| Compound | Symmetry | Theory | Density ρ [g/cm³] | Cohesive energy (E_coh) [eV/atom] | D(EF) [per eV per atom] |
|---|---|---|---|---|---|
| tetragonal Pa2Os2Sn | P4/mbm, tetragonal | r²SCAN | 15.20 | 6.89 | 0.76 |